First-principles data

| compound | system | functional | remark | minimum Ti-Ru distance from the solute [Å] | minimum Ti-Ni distance from the solute [Å] | minimum Ti-Al distance from the solute [Å] | Q_Bader(Ti solute) [e] | V_Vor(Ti solute) [Å3] |
|---|---|---|---|---|---|---|---|---|
| Ti substituting for Al at the coincidence interface of NiAl(110) with Ru(0001) | most stable site, one solute atom per 0.93 nm², matched at 8:15 surface cells, rotated by 30°, Ru strained by -0.2% and -2.2% | r²SCAN | an idealized interface, with no sites tried inside the Ru | 2.32 | 2.49 | 2.80 | 1.40 | 12.9 |